a (100)-oriented orthorhombic BaIr2In5 surface [Immm] (film thickness 4.3 Å) was studied in HSE06 (remark: doubtful: it includes the strain energy of another functional's geometry), where its E_surf equals 0.83 J m-2. a (100)-oriented orthorhombic Au2Zn3 surface [Fdd2] (film thickness 4.6 Å) was studied in HSE06 (remark: doubtful: it includes the strain energy of another functional's geometry), where its E_surf equals 0.67 J m-2. The (100) surface of Sc2S2Se [Immm] (14.9 Å film) was studied in HSE12s (remark: doubtful: it includes the strain energy of another functional's geometry), where its E_surf equals 1.07 J m-2. a (11-20)-oriented rhombohedral SrSn2As2 surface [R-3m] (film thickness 4.2 Å) was studied in r2SCAN+SOC (remark: doubtful: it includes the strain energy of another functional's geometry), where its E_surf equals 0.53 J m-2. a (10-10)-oriented trigonal FeCo3Ni8 surface [P-31m] (film thickness 3.7 Å) was studied in PET-OMat-S (machine-learned potential), where its E_surf equals 2.47 J m-2. Within HSE06, the (110) surface of MgScZr2 [P4mm] (4.5 Å film) (remark: doubtful: it includes the strain energy of another functional's geometry) is found to have an E_surf of 1.26 J m-2. Within PBEsol, a (10-10)-oriented hexagonal ThIrAl surface [P-62m] (film thickness 6.2 Å) is found to have an E_surf of 1.68 J m-2. Within GAM, a (11-20)-oriented hexagonal RbY2TlS4 surface [P-6m2] (film thickness 10.0 Å) (remark: doubtful: it includes the strain energy of another functional's geometry) is found to have an E_surf of 0.53 J m-2.